## ordered Sb<sub>2</sub>Se<sub>1.5</sub>Te<sub>1.5</sub> (Pm, No. 6), 2D form, 1 layer
PBE+D3(BJ) results
cleavage energy: 0.4 J/m2

## Pd3P2S8 (P-3m1), sheet, 1 layer
LDA results
cleavage energy: 0.5 J/m2

## WSeTe (Pm, No. 6), 2D form, 2 layers
LDA results
cleavage energy: 0.3 J/m2

## beta-InSe (P63/mmc), sheet, 2 layers
PBE+D3(BJ) results
cleavage energy: 0.3 J/m2

## Ga2SeS (C2/m), sheet, 1 layer
SevenNet-l3i5+D3(BJ) (machine-learned potential) results
cleavage energy: 0.3 J/m2

## SbBr3 (R-3), sheet, 3 layers
PBE+D3(BJ) results
cleavage energy: 0.2 J/m2

## GeC (germanium carbide) (P6<sub>3</sub>/mmc, No. 194), 2D form, 5 layers
LDA results
cleavage energy: 0.2 J/m2

## HfSn<sub>3</sub>Se<sub>8</sub> (P2/m, No. 10), 2D form, 1 layer
PBE+D3(BJ) results
cleavage energy: 0.4 J/m2

## tolbachite (copper dichloride), 2D form, 3 layers
MACE-MPA-0+D3(BJ) (machine-learned potential) results
cleavage energy: 0.2 J/m2

## HfTe<sub>2</sub> (hafnium(IV) telluride) (P6<sub>3</sub>mc, No. 186), 2D form, 2 layers
PBE+D3(BJ) results
cleavage energy: 0.5 J/m2

## ThTe<sub>2</sub>I<sub>2</sub> (C2/m, No. 12), 2D form, 3 layers
rVV10 results
cleavage energy: 0.3 J/m2

## SnPtSe<sub>4</sub> (C2/m, No. 12), 2D form, 3 layers
PBE+D3(BJ) results
cleavage energy: 0.4 J/m2